Task: estimate the rVV10 result for the V<sub>Se</sub><sup>×</sup> defect (site 2 of 6) in ScSb<sub>3</sub>Se<sub>6</sub> (#1) (30-site supercell).
Answer: average outward displacement of the defect's nearest neighbors -0.193 Å and displacement d<sub>max</sub> of the most displaced host atom 0.229 Å

Task: estimate the hybrid DFT (HSE06) result for the V<sub>B</sub><sup>×</sup> defect in Al<sub>3</sub>BP<sub>2</sub>As<sub>2</sub> (#160) (32-site supercell).
Answer: calculated max. energy gap near E<sub>F</sub> 0.395 eV and calculated energy of the lowest unoccupied state relative to the highest occupied state 0.000 eV

Task: estimate the optPBE-vdW result for the (11-20) W<sub>3</sub>MoC<sub>4</sub> surface (#187) (7.2 Å thick) (remark: doubtful: it includes the strain energy of another functional's geometry).
Answer: γ<sub>surf</sub> 3.8 J/m2

Task: estimate the DFT-PBEsol result for the (10-10) Hf<sub>5</sub>In surface (#189) (18.8 Å thick).
Answer: γ<sub>surf</sub> 2.2 J/m2

Measurements on Al2O3 (hR10, R-3c) find a band gap of 8.7 eV (ceramic, >99% purity).
Task: estimate the hybrid DFT (HSE06) result for Al2O3 (Cm).
Answer: calculated max. energy gap near E<sub>F</sub> 6.066 eV and calculated energy of the lowest unoccupied state relative to the highest occupied state 6.066 eV

Task: estimate the HSE12 result for the (110) BaGaTaO<sub>5</sub> surface (#15) (10.7 Å thick).
Answer: calculated minimum vertical band gap 5.791 eV

Q: What does BEEF-vdW give for the O<sub>i</sub><sup>×</sup> defect in Cs<sub>2</sub>LaLuS<sub>4</sub> (#164) (32-atom cell, chemical potentials of the pure elements) (remark: doubtful: it includes the strain energy of another functional's geometry)?
A: The energy of formation is -0.9 eV.

Q: What does hybrid DFT (HSE06) give for F substituting for O (site 2 of 2) in NaFeO2 (Pc) (1 in 16)?
A: The substitution energy is -0.5 eV.

Task: estimate the BEEF-vdW result for the Au<sub>Pt</sub> defect in pyrite-type PtN<sub>2</sub> (1 in every 8 substituted).
Answer: substitution energy 2.6 eV

Q: What does OFR2 give for the N<sub>i</sub><sup>×</sup> defect in V<sub>5</sub>Mo<sub>4</sub> (#139) (Mo-rich case, periodic cell with 27 atoms) (remark: doubtful: it includes the strain energy of another functional's geometry)?
A: The energy of formation is -2.5 eV.

Task: estimate the hybrid DFT (HSE06) result for the H<sub>i</sub><sup>×</sup> defect in Cs<sub>2</sub>IrPdO<sub>6</sub> (#164) (30-atom cell, chemical potentials of the pure elements) (remark: not the ground state; doubtful: it includes the strain energy of another functional's geometry).
Answer: energy of formation -1.3 eV

Q: What does DFT (LDA) give for the V<sub>Co</sub><sup>×</sup> defect in TiCoSn (#194) (36-atom cell, chemical potentials of the pure elements) (remark: doubtful: it includes the strain energy of another functional's geometry)?
A: The energy of formation is 0.2 eV.

Q: What does DFT (r2SCAN) give for Cs<sub>2</sub>CaZn<sub>2</sub>Se<sub>2</sub>S<sub>2</sub> (#12)?
A: The formation enthalpy is -1.4 eV/atom.

Q: What does r2SCAN+rVV10 give for a neutral Co vacancy in Co3Cu3S8 (R-3m) (28-atom cell, from the pure elements)?
A: The energy of formation is 3.3 eV.

Q: What does r2SCAN+SOC give for the (010) Pd<sub>3</sub>Au<sub>4</sub>Cu surface (#12) (6.0 Å thick)?
A: The electron work function is 5.3 eV.

Task: estimate the hybrid DFT (HSE06) result for the (001) NiHfAs<sub>2</sub> surface (#62) (19.4 Å thick).
Answer: calculated E<sub>gap</sub> 0.0 eV

Q: What does SCAN give for SrPbHf2O6 (Cm)?
A: The effective mass of electrons is 0.64 mₑ.

Task: estimate the WC result for the (110) RhNi<sub>4</sub>Cu<sub>4</sub> surface (#139) (10.7 Å thick).
Answer: total magnetic moment per atom 0.2 μ_B/atom

Task: estimate the hybrid DFT (HSE06) result for Cs<sub>2</sub>CoS<sub>2</sub>F (#164).
Answer: cell parameter a 3.669 Å, unit-cell edge length c 11.37 Å, ρ<sub>calc</sub> 5.109 g cm⁻³, average distance from each atom to its closest neighbor 2.639 Å and mean nearest-neighbour (NN) distance of sulfur for a coordination number of 3 2.378 Å

Task: estimate the PET-OMat-S (machine-learned potential) result for Mg3La3AuIn2 (P-62m).
Answer: average volume per atom 28 A^3/atom

Task: estimate the PET-MAD-S 1.6 (machine-learned potential) result for ScPtIn<sub>2</sub> (#63).
Answer: lowest zone-center optical phonon frequency (negative if imaginary) 65.59 1/cm

Task: estimate the PBEsol+DMFT result for Sr<sub>2</sub>MnGe<sub>2</sub>O<sub>7</sub> (#113).
Answer: largest long-lived d-shell local moment in the paramagnetic state 4.831 μB and max. d-shell μ<sub>inst</sub> 4.848 μB

Q: What does hybrid DFT (HSE06) give for AgBSe2 (I-42d)?
A: The effective mass of electrons is 0.35 mₑ.

Task: estimate the DFT (r2SCAN) result for Hf5Zr2N2 (C2/m).
Answer: cell parameter a 10.27 Å, unit-cell parameter b 4.437 Å, unit-cell edge length c 7.255 Å, ρ<sub>calc</sub> 11.20 g cm⁻³, average distance from each atom to its closest neighbor 2.244 Å and interaxial angle β in the conventional cell 98.16 deg